DFT results

With r²SCAN+rVV10, we obtain for a free-standing ZrO2 slab (parent phase: monoclinic P21/c, orientation: (-111), cation layers: 5) (1 × (2 N replacing 3 O) per surface in a 44 Å² cell) (remark: not checked against measurements) a surface stress fxx (x along the 6.76 Å cell edge, tensile > 0) of 1.33 N/m, a tension-positive surface stress at right angles to the cell's 6.76 Å side of 4.05 N/m and a magnitude of the surface stress fxy (x along the 6.76 Å cell edge) of 0.03 N/m.